First-principles data

monoclinic Sn3Cu2Au in Cm, biaxial ε∥ = -1.5%, (001) plane
functional: GGA-PBE
V/N: 20.6 Å^3/atom

cubic NbSrO3, uniaxially strained by +2% along [001]
functional: GGA-PBEsol
theoretical band-gap energy: 0.00 eV

rhombohedral AuCsF2 in R-3m, at the lattice parameters of CsAgF2
functional: GGA-PBE
average nearest-neighbor distance ⟨dNN⟩: 2.673 Å
Au-site bond length averaged over the 6 nearest neighbours: 2.574 Å

hexagonal MoSeTe in P6_3mc, biaxial ε∥ = -0.8%, (0001) plane
functional: PBE+D3(BJ)
strain perpendicular to the (0001) plane: 0.341 %

orthorhombic ordered Ta0.25Nb0.75N in Pmm2, biaxial ε∥ = +4.5%, (001) plane
functional: GGA-PBEsol
V/N: 11.4 Å^3/atom

TiMoCu2 in P4mm
functional: GGA-PBEsol
remark: without LO-TO splitting
highest Γ-point phonon frequency: 245 cm-1

tetragonal ordered PbSe0.25S0.25Te0.5 in P4/mmm
functional: GGA-PBEsol
ΔHf: -0.40 eV/atom

cubic InCu2Ag in F-43m
functional: LDA
theoretical band-gap energy: 0.00 eV